{"formula": "near-surface diffusion of C away from the bulk in Si/Ti-terminated Ti₅Si₃(0001)", "case": "C areal density 2.1 nm⁻², from the energetically preferred site 2.15–4.3 Å below the surface to that in the top 2.15 Å", "xc": "rev-vdW-DF2", "remark": "not checked against measurements", "zero-point-exclusive overall barrier height [eV]": 3.39, "change in the energy barrier on including zero-point energy [eV]": -0.02, "prefactor of the rate constant at 300 °C [s⁻¹]": 8.2e+12}
{"formula": "Ge(111) covered by 1 ML H (one per top Ge atom)", "case": "etch step (*Ge)GeF3 + H(g) → *Ge• + GeHF3(g) (H• breaking the last Ge-Ge back bond), A = 1.25 nm² per surface cell", "xc": "rev-vdW-DF2//r2SCAN+rVV10", "remark": "r2SCAN+rVV10 missed its lab check on barriers; no saddle was found; semilocal DFT tends to lower or remove radicals' barriers", "largest cumulative energy rise from any state to a later one on the reaction and desorption pathway [eV]": 0.23}
{"formula": "α-cristobalite SiO2(101) with 4.9 single silanols per nm²", "case": "reaction O-Pd(acac)* + N2H4 → O-Pd(NHNH2)* + Hacac (co-reactant's ligand exchange; following O-H* + Pd(acac)2 → O-Pd(acac)* + Hacac; the grafted Pd is bonded to one O and one OH of the surface), 1.63 nm² cell", "xc": "r2SCAN+rVV10", "remark": "this method missed its lab check on barriers; a barrierless path may exist; the path ends above the lowest product, and the step's own rise may be far lower", "overall barrier E_b (biggest climb from any state to a downstream state, up to and including desorption) [eV]": 2.77}
{"formula": "inward migration of fluorine at the Co/Si-terminated (110) surface of CoSi₂", "case": "4 F adatoms per cell (4.9 per nm²), the least tightly bound one going from its lowest-energy absorbed state up to 2.15 Å deep to the lowest-energy one 2.15–4.3 Å deep, the rest staying on the surface", "xc": "r2SCAN+rVV10 on rescaled rev-vdW-DF2 geometries", "remark": "not checked against measurements; metastable, as a structure with a displaced host atom lies over 1 eV lower", "zero-point-exclusive overall barrier height [eV]": 0.48}
{"formula": "oxygen out-diffusion at the Si-terminated C49-TiSi₂(021) surface", "case": "axes a < c < b, the most weakly bound atom of an adsorbed layer of 4.9 O atoms/nm² (4 per cell), with the others left on the surface, from its most stable site up to 2.37 Å deep to that on the surface", "xc": "BEEF-vdW on rescaled rev-vdW-DF2 geometries", "remark": "not checked against measurements; the real surface would probably be partly covered by its own adatoms", "zero-point-exclusive overall barrier height [eV]": 0.21}
{"formula": "hydroxylated m-ZrO₂(1̄11) surface bearing 2.3 terminal and 2.3 bridging OH plus 2.3 H₂O per nm²", "case": "reaction O-H* + Sn(NMe2)4 → O-Sn(NMe2)3* + HNMe2 (first ligand exchange), lateral cell area of 1.33 nm²", "xc": "HSE06-D3(BJ)//r2SCAN+rVV10", "remark": "r2SCAN+rVV10 missed its lab check on barriers; a barrierless path may exist; a lower path may exist; the path ends above the lowest product, and the step's own rise may be far lower", "max(E_j − E_i) over all states i and later states j of the reaction path, including the desorbed state [eV]": 0.91}
{"formula": "amorphous HfO₂ (6.7 F nm⁻²)", "case": "ligand transfer F* + SiCl(CH3)3 → Cl* + SiF(CH3)3, which hands Cl to a top Hf atom (originally bonded to 5 F and 1 O), A = 1.19 nm² per surface cell", "xc": "ωB97M-V//r2SCAN+rVV10", "remark": "r2SCAN+rVV10 missed its lab check on barriers; a more strongly bound state lies off this path; one patch of a glass that a learned potential made; the barrier may be largely the molecule's release from another site; the surface is metastable, as it has a lower form", "largest cumulative energy rise from any state to a later one on the reaction and desorption pathway [eV]": 0.94}
{"formula": "Si(110), with one H on each top Si atom", "case": "etch step (*Si)(*SiH)2SiH + F2(g) → (*Si)(*SiH)2SiF + HF(g) (F2 replacing H), 1.25 nm² cell", "xc": "r2SCAN+rVV10", "remark": "this method missed its lab check on barriers; a lower path may exist; for an etchant aimed at that atom, though a free one may go elsewhere; no saddle was found; the molecule's second half may instead land elsewhere or escape", "max(E_later − E_earlier) over all pairs of states on the reaction pathway, desorption included [eV]": 0.13}